Q: What does r2SCAN meta-GGA give for AgAlScZn [#216] (remark: without LO-TO splitting)?
A: The maximum zone-center phonon frequency (no LO-TO splitting) is 243 1/cm.

Q: What does r2SCAN+rVV10 give for Sn3WS6Se2 [P3m1]?
A: The mean atomic volume is 22.7 Å3/atom.

Q: What does rev-vdW-DF2 give for PdSr2 [#225]?
A: The mean atomic volume is 33.9 Å3/atom.

Task: estimate the r2SCAN meta-GGA result for ZnCd2Al2S6 [P1].
Answer: ΔHf -1.04 eV atom⁻¹

Task: estimate the r2SCAN+rVV10 result for A15 PtTa3.
Answer: mean atomic volume 17.1 Å3/atom

Task: estimate the DFT (PBEsol) result for ordered Nb0.25Ta0.75 [#71] (8 GPa).
Answer: mean atomic volume 17.0 Å3/atom

Q: What does r2SCAN+rVV10 give for AlBN2 [Pc]?
A: The a is 3.116 Å, the unit-cell edge length b is 5.580 Å, the lattice parameter c is 4.749 Å, the D_calc is 3.060 g cm⁻³, the average nearest-neighbor distance ⟨dNN⟩ is 1.566 Å and the conventional-cell β is 120.1 deg.

Task: estimate the PBEsol+D3(BJ) result for Hg2PbS4Zn [#160].
Answer: ΔHf -0.43 eV atom⁻¹

Task: estimate the HSE06 hybrid DFT result for ordered AlP0.6Sb0.4 [#160].
Answer: theoretical E_gap 0.79 eV

Task: estimate the OFR2 result for ordered BeSe0.5Te0.5 [#122] (under biaxial strain of +1.5% in the (100) plane).
Answer: mean atomic volume 20.0 Å3/atom

Q: What does r2SCAN meta-GGA give for Ir5Nb [#65]?
A: The a is 3.883 Å, the unit-cell edge length b is 11.64 Å, the lattice parameter c is 3.891 Å, the D_calc is 19.90 g cm⁻³ and the average nearest-neighbor distance ⟨dNN⟩ is 2.710 Å.

Q: What does DFT (PBEsol) give for ordered Mg3Ga0.5Al0.5 [#38]?
A: The mean atomic volume is 20.5 Å3/atom.

Q: What does BEEF-vdW give for BeBr2Cl2Cu2 [#42]?
A: The electron band mass is 0.34 m₀.

Task: estimate the r2SCAN meta-GGA result for Zr4AgGa [I422] (-0.8% uniaxial strain along [100]).
Answer: lattice parameter c 5.196 Å, D_calc 7.239 g cm⁻³, average nearest-neighbor distance ⟨dNN⟩ 2.818 Å, smallest first-neighbour distance of silver 2.598 Å, distance from silver to the furthest atom in its first coordination sphere 2.937 Å and ⟨ε⊥⟩ 0.297 %

Q: What does r2SCAN meta-GGA give for Ba2In3Sn [Cm] (on the lattice of Sr2In3Sn)?
A: The EPC constant λ is 0.582 and the electron mean free path λ (300 K) is 3.885 nm.

Q: What does PBEsol+SOC give for CSn2 [#225]?
A: The theoretical E_gap is 0.00 eV.